Simulation summary

Within r²SCAN+rVV10 with HSE06 band edges, I4/mmm Sr2ZnN2(001) on Pm-3m BaSnO3(100) is found to have a valence band offset E_v(film) − E_v(substrate) of 2.40 eV and a conduction band offset E_c(film) − E_c(substrate) of 1.43 eV.

Within r²SCAN+rVV10, Na(110) [Im-3m]/Mo2C(010) [Pbcn] is found to have an ideal work of separation (W_sep) of 1.71 J/m² and a minimum distance across the interface d_min of 2.53 angstrom.